formula	symmetry	theory	result
Sn2Au5Sb2	C2/m, monoclinic	r²SCAN+rVV10	states at the Fermi level 0.35 per eV per atom
CoC2O4·2H2O	C2/c, monoclinic	r²SCAN+U+rVV10	elastic constant (C44) 10.9 GPa; elastic constant (C55) 12.9 GPa; elastic constant (C66) 8.0 GPa; elastic constant (C15) 1.1 GPa; elastic constant (C25) -0.2 GPa; elastic constant (C35) 3.7 GPa
Sn3Zn4Ca	P4/mmm, tetragonal	r2SCAN	mean Bader charge (Ca) 1.45 e; mean Bader charge (Zn) 0.00 e; mean Bader charge (Sn) -0.49 e
PtY4AsS2	P2/m, monoclinic	r2SCAN	reflectance (450 nm) 29 %; reflectance (550 nm) 30 %; reflectance (633 nm) 22 %; reflectance (650 nm) 21 %
MoTiRb2N4	I-4, tetragonal	r2SCAN	electron mass (in the ab plane) 0.56 m_e; electron mass (along c) 0.79 m_e
CaCo2(P2O7)2	P1	r²SCAN+U	energy of formation -2.28 eV per atom
In4Ti2Y	I4/mmm, tetragonal	r2SCAN	states at the Fermi level 0.53 per eV per atom
Zn3Zr3Hf2	Immm, orthorhombic	r2SCAN	energy of formation -0.20 eV per atom
SrBa2Na3As2P	Amm2, orthorhombic	r²SCAN + SOC	r2SCAN gap with the coupling 1.38 eV
Co8TaZrHf2	R3m, rhombohedral	r2SCAN	plasma frequency 2.57 eV; rms Fermi velocity 2.30 ×10⁵ m/s; resistivity times mean free path 18.5 ×10⁻¹⁶ Ω m²; lowest plasma frequency 2.21 eV; highest plasma frequency 2.73 eV; resistivity times mean free path along best axis 16.3 ×10⁻¹⁶ Ω m²
Nb5MoSb2	P-4m2	r2SCAN	field gradient Vzz (Mo) 0.92 ×10²¹ V/m²; field gradient's asymmetry (Mo) 0.00; quadrupole coupling size (Mo) 0.488 MHz; highest NQR line (Mo) 0.146 MHz; field gradient Vzz (Sb) 2.42 ×10²¹ V/m²; field gradient's asymmetry (Sb) 0.58
C12H10Br2CdN4S2	C2/c, monoclinic	HSE06	calculated band gap 2.17 eV